Simulation summary

Formula, Space group, System, Functional, Remark, Result
intermetallic PtPd6Ag2, #12, "(100)-oriented surface, film thickness 8.3 Å", r2SCAN, -, density of states N(E) averaged over approximately E_F ± 0.2 eV 1.407 states/eV per atom
V3S4, C2/m, "(110) surface, 6.1 Å film", PBEsol+DMFT, not the ground state, maximum PM-phase persistent d-shell moment 1.655 μ_B; maximum instantaneous local moment of a d shell 2.298 μ_B